Crystal, Space group, Functional, "Electrons per atom (filled shells, Ag 4d)", "Band centre from the Fermi level (filled shells, Ag 4d) [eV]", "Electrons per atom (filled shells, Ge 4s)", "Band centre from the Fermi level (filled shells, Ge 4s) [eV]", "Electrons per atom (filled shells, Ge 4p)", "Band centre from the Fermi level (filled shells, Ge 4p) [eV]"
Sr2Ag2Ge, No. 12, r²SCAN, 9.9, -4.88, 1.7, -8.05, 3.9, -1.64